Computed values

an isolated pair of neutral Ga and Xe atoms, lowest electronic state found, relative to the separate atoms by scalar-relativistic ωB97M-V (remark: not checked against measurements) => potential energy of interaction with the atoms 0.7 Å apart 803.3 eV, potential energy of interaction with the atoms 0.8 Å apart 489.6 eV, potential energy of interaction with the atoms 0.9 Å apart 301.1 eV, potential energy of interaction with the atoms 1 Å apart 190.4 eV, potential energy of interaction with the atoms 1.1 Å apart 124.7 eV, potential energy of interaction with the atoms 1.2 Å apart 84.21 eV
clean silver (111) surface, ordered monolayer of the thiol C6H6S (R-SH → RS* + ½ H2, R = phenyl), areal density 3.97 nm⁻², 2-molecule supercell by optB88-vdW on rev-vdW-DF2 geometries (remark: this kind of calculation missed its lab check; without the metal adatoms that real thiolates bind; such changes were mostly too negative; noisy by about 0.05 eV) => change in work function after coating (Δφ) -0.50 eV
gaseous Mo(NtBu)2Br2, name: dibromobis(tert-butylimido)molybdenum by ωB97M-V//ωB97X-D3(BJ) => positive-ion energy change on relaxing from the neutral's geometry -0.60 eV, anion energy change on optimisation from the neutral molecule's geometry -0.58 eV
reduced-density amorphous InGaZnO₄ (ρ = 5.24 g cm⁻³), O atom (bonded to 2 Ga and 1 Zn at 1.82 to 1.98 Å), quenched, defect-free, sample ID 3 by LAK on r²SCAN geometries (remark: such values missed their lab check; a learned potential made the glass) => ¹⁷O quadrupolar coupling constant C_Q 4.25 MHz
intermetallic RhSn₂ [Cmce], r²SCAN geometry, b < c < a setting by r²SCAN + Boltzmann transport with a constant mean free path (remark: this method missed its lab check; so anisotropic that a polycrystal's value can lie far from the mean) => nH(295 K) from the magnitude of the mean Hall coefficient 0.949 ×10²² cm⁻³, Hall mobility per nm of mean free path at 295 K 2.98 cm²/(V s)
Ga-doped wurtzite ZnO with Ga on 4.17% of cation sites and charge-compensating vacancies on 2.08% of cation sites, zero pressure, one Zn₄₅Ga₂O₄₈ SQS by HSE06 (remark: not checked against measurements) => cell parameter a 3.251 angstrom, c-axis lattice parameter 5.215 angstrom
Mo substituting for Co at the Σ11 (113)[1-10] symmetric tilt grain boundary in fluorite CoSi2, 1.07 solute atoms per nm² by LAK + Landauer transport (remark: the same calculation in r2SCAN missed its lab check on pure metals' clean boundaries; may not be converged) => solute-induced increase in specific grain boundary resistance -0.12 fΩ m², area-specific resistance 1.95 fΩ m², mean electron reflection probability 60.7 %, Landauer conductance per unit cross-sectional area 0.3120 ×10¹⁵ S/m²
Si–N bond rupture upon H₃PO₄ attack on the silicon nitride model compound Si(NH₂)₃-NHSi(NH₂)₃ in aqueous media, explicit solvation by 3 further H2O, 1 mol dm⁻³ etchant, by an associative mechanism by ωB97M-V/SMD//B3LYP-D4 (remark: this method missed its lab check) => free energy of the pre-reaction complex with respect to the isolated reactants at 25 °C -21.0 kJ/mol, activation free energy from the separated reactants to the first transition state (Si–O bond formation) at 25 °C -2.0 kJ/mol, Gibbs free energy of the first intermediate (adduct) relative to the separated reactants at 25 °C -63.3 kJ/mol, Gibbs free energy change from the isolated reactants to the second transition state (hydrogen transfer) at 25 °C -26.6 kJ/mol, G_rel of intermediate 2 (adduct, 25 °C, reference: reactants at infinite separation) -52.4 kJ/mol, G(TS3, Si-N breaking) − ΣG(isolated reactants) at 25 °C -43.1 kJ/mol
the reaction WH2* → WH* + H* on W(110) by harmonic transition-state theory on r²SCAN+rVV10//rev-vdW-DF2 (remark: the same calculation in rev-vdW-DF2 missed its lab check on barriers) => log10 kf(200 °C) in s⁻¹ 7.8, log10 kf(300 °C) in s⁻¹ 8.7, log10 kf(400 °C) in s⁻¹ 9.4, log10 of the reverse rate coefficient in s⁻¹ per surface site at 300 °C, for unit coverages of the reacting species 10.2
gas-phase reaction Ga(acac) → Ga + acac, acac: acetylacetonato by a collision-limit estimate on PBE0-D3(BJ) (remark: not checked against measurements) => log₁₀ of the upper-bound high-pressure-limit rate coefficient in s⁻¹ at 200 °C -28.0, log₁₀ of the upper-bound high-pressure-limit rate coefficient in s⁻¹ at 300 °C -20.1, log₁₀ of the upper-bound high-pressure-limit rate coefficient in s⁻¹ at 400 °C -14.5
gas-phase dissociative ionization e⁻ + SbH2(OMe) → SbH(OMe)⁺ + H + 2 e⁻ by CCSD(T)//ωB97X-D3(BJ) (remark: not checked against measurements) => thermochemical threshold Eth(0 K) 10.40 eV
fluorinated wurtzite ZnO(10-10), with 11.9 F per nm², ligand transfer F* + SiCl3(CH3) → Cl* + SiFCl2(CH3), which hands Cl to a top Zn atom (originally bonded to 4 F and 1 O), 1.34 nm² cell by r²SCAN+rVV10 (remark: the surface is metastable, as it has a lower form) => bond length of the newly formed Cl–Zn bond in the product state 2.29 angstrom
NaAuGe (sodium gold germanide) [Imm2], r2SCAN-optimized geometry with lattice parameters a < b < c by HSE06 + Boltzmann transport with a constant mean free path (remark: the same calculation in r2SCAN missed its lab check; so anisotropic that a polycrystal's value can lie far from the mean) => ordinary Hall coefficient R0 at 295 K in a weak field parallel to a (negative for electron-like carriers) 2.11 ×10⁻¹⁰ m³/C, normal Hall coefficient at 295 K (low field along b, negative for n-type conduction) 2.08 ×10⁻¹⁰ m³/C, RH (ordinary, B → 0, B ∥ c, T = 295 K, negative if electron-like) 4.50 ×10⁻¹⁰ m³/C, ordinary RH at 295 K (low-field limit, directional average, negative if electron-like) 2.90 ×10⁻¹⁰ m³/C
pseudomorphic Hf on monolayer WS2, 3 monolayers by r²SCAN+rVV10 => electron work function 4.44 eV, nearest-neighbor distance from the first layer to substrate S 2.55 angstrom, absolute Hirshfeld spin moment per atom of the top layer 0.70 Bohr magnetons, surface d-band center vs. EF, top layer 1.77 eV
F⁻ attack on a Si(OSiH₃)(OH)F-OSiH₃ cluster representing SiO₂ with Si–O bond rupture in aqueous medium, explicit solvation by 3 further H2O, 1 mol dm⁻³ etchant, by an associative mechanism by LC-ωPBE-D3(BJ)/SMD//B3LYP-D4 (remark: this method missed its lab check) => effective activation Gibbs energy at 25 °C (maximum rise above the lowest preceding minimum, reactants included) 80.0 kJ/mol, log10 of the pseudo-first-order Eyring rate constant per bond in s⁻¹ at 25 °C and 1 mol/L etchant -1.2
TiN [Fm-3m], B step (close-packed, with a triangular microfacet) on the N-ended (111) surface, unreconstructed, one layer high, from the vicinal (553) surface with terraces 11.2 Å wide, second lowest-energy edge termination in PBEsol at midway chemical potentials, whose least coordinated atom is N with 2 neighbours, with 0.33 more N atoms per period than the crystal and its terraces would have, for the N atom with 4 neighbours within 2.53 Å by PBEsol => outward displacement from the bulk position normal to the vicinal surface -0.19 angstrom, average change from bulk in the lengths of bonds to neighboring atoms -4.9 %